Simulation summary

r²SCAN-D4//ωB97X-D3(BJ) run on gaseous Cr(PF3), name: (trifluorophosphine)chromium (remark: the quintet is spin-contaminated, so the true gap may differ much) finished: electronic energy of the quintet relative to the septet = 0.87 eV
r²SCAN+rVV10 run on vacancy-compensated HfO₂:Al (space group P42/nmc, 6.25 at.% Al on a cation basis, 1.56% of O sites empty, dopants successively filling neighboring cation planes ⊥ b of the polar phase), stress-free, Hf30Al2O63 cell finished: volume per cation site = 32.83 Å³
rev-vdW-DF2 run on reaction Ru(cyclo[CCHCHCHCH])(Cp)* → Ru(Cp)* + cyclo[CCHCHCHCH]* on Al-terminated RuAl(100) (remark: this method missed its lab check) finished: activation barrier from the adsorbed reactant = 0.68 eV
LC-ωPBE-D3(BJ)/SMD//B3LYP-D4 run on Si-Si scission by HF₂⁻(aq) (Si model cluster: Si(SiH₃)(OH)F-SiH₃), 3 further explicit waters, etchant at 1 mol/L, associative path (remark: this method missed its lab check) finished: Gibbs energy barrier at 25 °C (largest rise from the reactants or any minimum reached first) = 74.9 kJ/mol, log10 of the Eyring rate per bond in s⁻¹ (25 °C, 1 mol/L of etchant) = -0.3
PBEsol on r²SCAN+rVV10 geometries run on Pbcn ZrO₂ (111) slab in vacuum (5 cation layers), indexed on a 5.0 × 5.6 × 5.2 Å cell, with 4 H2O taken up on each face per 48 Å² cell (remark: not checked against measurements; the Pbcn crystal isn't quite a minimum; some molecules are loosely bound and turn easily; sensitive to the arrangement of H) finished: magnitude of the difference between its faces' vacuum levels = 0.00 eV
GGA-PBEsol run on (111) Pb surface in Fm3̄m, unreconstructed (remark: not checked against measurements) finished: surface energy = 0.39 J/m2; vs observed: Pb (Fm-3m): mean surface energy = 0.61 J/m²
r²SCAN+rVV10 run on SiMe3Cl adsorbed on amorphous SiO2 with 4.1 Si-CH3 per nm², coverage 0.69 per nm², intact (remark: not checked against measurements; one small patch, and a learned potential made the glass) finished: adsorption energy (negative if bound) = -0.44 eV
HISS run on O interstitial defect in amorphous InGaZnO₄, cooling rate = 3 K/ps, at a site where it rests at charge 0 as a peroxide ion, with O bonded to Ga at 2.04 Å, Zn at 2.13 Å, In at 2.27 Å, and O bonded to In at 2.16 Å, In at 2.20 Å, Fermi level at the conduction band minimum, against ½O2 (remark: a learned potential made the glass; not checked against measurements, and a related check on crystals missed; one site in one model; includes a lasting rearrangement of the glass) finished: formation energy (charge 0) = 0.42 eV
transition-state theory on r²SCAN+rVV10 (no better than guessing on published processes) run on clean tungsten (110) versus OH-terminated amorphous SiO₂ (4.1 OH/nm²), initial uptake of TaCl5 after the inhibitor aniline (100 Pa; a full layer wherever it stays), precursor at 10 Pa (remark: this method missed its lab check on sticking probabilities; first steps on ideal surfaces, not a film's selectivity; one patch of a glass that a learned potential made; the slab has a lower form; this approach missed its lab check on selectivity; uptake on W(110) may be too high) finished: log10 of the uptake rate on W(110) over that on SiO2 (250 °C) = 0.0, log10 of the uptake rate on W(110) over that on SiO2 (400 °C) = 0.2, log10 of the uptake rate on W(110) over that on SiO2 (550 °C) = 0.4
HSE run on zinc on the boron site in freestanding monolayer h-BN (remark: the conduction band edge is a weakly bound state; such values missed their lab check) finished: transition level below conduction band (+1/0) = 5.89 eV, transition level below conduction band (0/-1) = 3.82 eV
r²SCAN ΔSCF on r²SCAN+rVV10 geometries run on Ru(0001)-(2×2) with 0.25 ML of O in hcp sites, C atom (bonded to 3 H and C; C-C 1.53 Å) of intact adsorbed SiMe3(NEt2), coverage 0.99 per nm² (remark: its lab check passed, but had no case like this) finished: core-level C 1s binding energy (from the Fermi level, calibrated to one measured line) = 284.22 eV
HSE06 on r²SCAN+rVV10 geometries run on 5-layer stack of WS2 in AbA CaC AbA BaB AbA stacking, sites lettered from the bottom, anions in capitals (remark: not checked against measurements) finished: conduction band minimum relative to the vacuum above (at K) = -3.853 eV, share of the conduction band minimum on layer 1 from the bottom = 0.00 %, share of the conduction band minimum on layer 2 from the bottom = 100 %, share of the conduction band minimum on layer 3 from the bottom = 0.00 %, share of the conduction band minimum on layer 4 from the bottom = 0.00 %, share of the conduction band minimum on layer 5 from the bottom = 0.00 %
LAK on r²SCAN geometries run on amorphous In-Ga-Zn oxide (In:Ga:Zn = 3:1:1), In atom (bonded to 6 O at 2.11 to 2.23 Å), defect-free, quenched sample 4 (remark: such values missed their lab check, which had only other elements; a learned potential made the glass) finished: quadrupole coupling C_Q of ¹¹⁵In = 168 MHz
rev-vdW-DF2 run on CH₃N(CH₃)CH₂C(CH₃)O(ads) on NiAl(110) with Al/Ni termination finished: zero-point energy change on adsorption = 0.05 eV, net Bader charge on the adsorbate = -1.29 e, work function change on adsorption (one adsorbate per 0.94 nm²) = -1.26 eV, highest harmonic wavenumber of the adsorbate = 3039 cm-1
RPBE on rescaled rev-vdW-DF2 geometries run on Si-terminated ZrSi₂(021) slab with Sb substituted at one Si site 5.3 Å below the surface, axes c < a < b (remark: the same calculation in rev-vdW-DF2 missed its lab check on pure metals) finished: substitution energy (Sb taken from gaseous SbH3 minus 3/2 H2, Si returned to solid Si) = -0.43 eV
r²SCAN+rVV10//rev-vdW-DF2 run on an adlayer of atomic I on Si-terminated C54-TiSi2(111), 1.36 nm² cell (remark: not checked against measurements; the surface itself rearranges; at best metastable in rev-vdW-DF2) finished: mean formation energy per adsorbate (8.8 per nm², against I2(g)) = -0.94 eV
LAK on r²SCAN geometries run on amorphous In-Ga-Zn-O (In:Ga:Zn = 1:2:1), O atom (bonded to 3 In and 1 Ga at 1.94 to 2.46 Å), defect-free, quenched sample 4 (remark: such values missed their lab check; a learned potential made the glass) finished: quadrupole coupling C_Q of ¹⁷O = 2.63 MHz
r²SCAN+rVV10 run on polar orthorhombic (Pca21) ZrO₂ with La on 6.25% of the cation sites and compensating vacancies on 1.56% of the O sites, with the dopants filling adjacent cation planes in turn, normal to the polar phase's b axis, stress-free, Zr30La2O63 cell, uniform polarization reversal with the polar and spacer layers swapping roles finished: volume per cation site (at the transition state) = 34.57 Å³, calculated band gap (at the transition state) = 3.87 eV
RPBE + dilute-defect thermodynamics run on Al3V in I4/mmm, 0.2 at.% excess V, D022 structure (remark: the same calculation in r2SCAN missed its lab check on diffusion in compounds; a lower path may exist; uses lower magnetic states in which it wasn't relaxed) finished: effective activation energy at 300 °C of diffusion by the divacancy, formation plus migration (in the basal plane) = 5.08 eV
LDA run on AlN:Nd (33.3 cat%), layered hexagonal structure with the layers fixed flat, stress-free, one quasi-random Al32Nd16N48 cell (remark: not checked against measurements) finished: lattice constant a = 3.553 Å, lattice constant c = 4.662 Å
RPBE-D3//r²SCAN+rVV10 run on N adsorbed on Ge(100)-(2×1):H, one H per dimer atom, coverage 0.78 per nm² (remark: not checked against measurements; at best metastable, as a reacted form is lower in r2SCAN+rVV10; a bond of the surface opens) finished: adsorption energy (negative if bound) = -3.43 eV, adsorption energy (against half a free N2 molecule) = 1.63 eV
ωB97M-V/SMD//B3LYP-D4 run on aqueous cleavage of the Si-B bond of Si(OH)3-BH3⁻ (a cluster model of boron-doped silicon) by water, 3 further explicit waters, in pure water, direct path with no adduct (remark: this method missed its lab check) finished: gas-phase electronic part of the Gibbs energy barrier at 25 °C = 32.4 kJ/mol, continuum solvation part of the Gibbs energy barrier at 25 °C = 70.7 kJ/mol, zero-point part of the Gibbs energy barrier at 25 °C = -4.0 kJ/mol, thermal enthalpy part of the Gibbs energy barrier at 25 °C = -4.6 kJ/mol, entropic (-TΔS) part of the Gibbs energy barrier at 25 °C = 51.1 kJ/mol
r²SCAN ΔSCF on r²SCAN+rVV10 geometries run on Rh(111) (clean surface), C atom (in C6H18N3Sn; bonded to 3 H and N; one of 6 alike) of reacted Sn(NMe2)4 (split into C6H18N3Sn (on Rh) and C2H6N (on Rh)), coverage 1.01 per nm² (remark: not checked against measurements; other products may be lower) finished: core-level C 1s binding-energy shift (relative to C bonded to 3 H and N in gaseous Sn(NMe2)4, after adding the adsorbate-free surface's work function) = -0.65 eV, initial-state part of the C 1s shift (relative to C bonded to 3 H and N in gaseous Sn(NMe2)4, after adding the adsorbate-free surface's work function) = 1.77 eV, final-state (screening) part of the C 1s shift (relative to C bonded to 3 H and N in gaseous Sn(NMe2)4, after adding the adsorbate-free surface's work function) = -2.42 eV
PBEsol ΔSCF on HSE06 geometries run on SiO₂ film on the Si(111) substrate, O atom (bonded to 2 Si at 1.60 to 1.66 Å with an angle of 150°; 3.7 Å from the defect's centre; 0.9 Å into the amorphous SiO2 from the interface) at a Si dangling bond (backed by three Si, a centre of the Pb family) (charge -1; 0.3 Å into the Si from the interface) in a stack (remark: atoms' shifts narrowly missed their lab check; one small model of the interface) finished: core-level O 1s binding-energy shift (relative to the same atom without the defect) = -0.37 eV, initial-state part of the O 1s shift (relative to the same atom without the defect) = -0.37 eV, final-state (screening) part of the O 1s shift (relative to the same atom without the defect) = 0.00 eV